Computed values

SevenNet-0 (machine-learned potential) run on Ba2Zn3As2O2 [#139] finished: lowest optical phonon at the zone centre (negative if imaginary) = 52.36 cm⁻¹
DFT (LDA) run on RuNi2Ge6 [P-3m1] finished: lowest optical phonon at the zone centre (negative if imaginary) = 53.30 cm⁻¹
PET-OMAD-S (machine-learned potential) run on Mg7HgSe6Te2 [#38] finished: lowest optical phonon at the zone centre (negative if imaginary) = 21.54 cm⁻¹
GFN1-xTB (tight binding) run on ordered In0.8Al0.2P [#160] finished: lowest optical phonon at the zone centre (negative if imaginary) = 34.89 cm⁻¹